formula; space group; theory; result
intermetallic HfPtPd2; P4/mmm; DFT (PBEsol); "single-crystal elastic constant C13 162.1 GPa; single-crystal elastic constant C33 329.5 GPa; single-crystal elastic constant C44 123.8 GPa; Poisson's ratio (Voigt–Reuss–Hill average) 0.293; polycrystalline longitudinal elastic wave velocity v_l 4.833 km/s; S-wave velocity of the polycrystalline material 2.616 km/s"
scandium tin telluride (Sc2SnTe); R3m; DFT (PBEsol); "single-crystal elastic constant C13 58.86 GPa; single-crystal elastic constant C33 96.65 GPa; single-crystal elastic constant C44 43.00 GPa; isotropically averaged Drude plasma energy 2.667 eV; ω_p (basal plane) 2.686 eV; Drude ħω_p (c-axis component) 2.627 eV"
HfV3Ru4; P4/mmm; DFT (PBEsol); "single-crystal elastic constant C13 205.9 GPa; single-crystal elastic constant C33 286.8 GPa; single-crystal elastic constant C44 89.00 GPa; max. atomic spin moment m_s 1.023 μ_B; Poisson's ratio (Voigt–Reuss–Hill average) 0.354; polycrystalline longitudinal elastic wave velocity v_l 5.651 km/s"
K2LiYI6; R3; DFT (PBEsol); "single-crystal elastic constant C13 10.26 GPa; single-crystal elastic constant C33 18.16 GPa; single-crystal elastic constant C44 5.78 GPa; Poisson's ratio (Voigt–Reuss–Hill average) 0.342; polycrystalline longitudinal elastic wave velocity v_l 2.354 km/s; S-wave velocity of the polycrystalline material 1.153 km/s"
MgNbGa2; P4/mmm; DFT (PBEsol); "single-crystal elastic constant C13 88.30 GPa; single-crystal elastic constant C33 180.7 GPa; single-crystal elastic constant C44 75.88 GPa; Poisson's ratio (Voigt–Reuss–Hill average) 0.279; polycrystalline longitudinal elastic wave velocity v_l 5.335 km/s; S-wave velocity of the polycrystalline material 2.954 km/s"
tetragonal germanium phosphide; I4mm; DFT (r2SCAN); "single-crystal elastic constant C13 15.25 GPa; single-crystal elastic constant C33 167.0 GPa; single-crystal elastic constant C44 30.73 GPa; Poisson's ratio (Voigt–Reuss–Hill average) 0.222; polycrystalline longitudinal elastic wave velocity v_l 5.825 km/s; S-wave velocity of the polycrystalline material 3.484 km/s"
intermetallic AgCu; R-3m; hybrid DFT (HSE06); "single-crystal elastic constant C13 73.98 GPa; single-crystal elastic constant C33 167.5 GPa; single-crystal elastic constant C44 34.82 GPa; Poisson's ratio (Voigt–Reuss–Hill average) 0.356; polycrystalline longitudinal elastic wave velocity v_l 3.928 km/s; S-wave velocity of the polycrystalline material 1.856 km/s"
silver sodium tin iodide (AgNaSn2I6); R3; WC; "single-crystal elastic constant C13 23.30 GPa; single-crystal elastic constant C33 32.42 GPa; single-crystal elastic constant C44 7.03 GPa; Poisson's ratio (Voigt–Reuss–Hill average) 0.412; polycrystalline longitudinal elastic wave velocity v_l 2.390 km/s; S-wave velocity of the polycrystalline material 0.923 km/s"
Pt2NiAl; P4/mmm; DFT (PBEsol); "single-crystal elastic constant C13 191.8 GPa; single-crystal elastic constant C33 303.0 GPa; single-crystal elastic constant C44 122.2 GPa; Poisson's ratio (Voigt–Reuss–Hill average) 0.314; polycrystalline longitudinal elastic wave velocity v_l 5.003 km/s; S-wave velocity of the polycrystalline material 2.605 km/s"
Ca4N2ClI; R-3m; DFT (PBEsol); "single-crystal elastic constant C13 26.94 GPa; single-crystal elastic constant C33 104.2 GPa; single-crystal elastic constant C44 31.95 GPa; Poisson's ratio (Voigt–Reuss–Hill average) 0.232; polycrystalline longitudinal elastic wave velocity v_l 5.570 km/s; S-wave velocity of the polycrystalline material 3.291 km/s"
La2CCl2; P-3m1; r²SCAN+D3(BJ); "single-crystal elastic constant C13 14.96 GPa; single-crystal elastic constant C33 32.46 GPa; single-crystal elastic constant C44 10.40 GPa; Poisson's ratio (Voigt–Reuss–Hill average) 0.278"
Ba3OSe2; P-3m1; DFT (PBEsol); "single-crystal elastic constant C13 33.51 GPa; single-crystal elastic constant C33 75.13 GPa; single-crystal elastic constant C44 33.18 GPa; Poisson's ratio (Voigt–Reuss–Hill average) 0.321; polycrystalline longitudinal elastic wave velocity v_l 3.637 km/s; S-wave velocity of the polycrystalline material 1.866 km/s"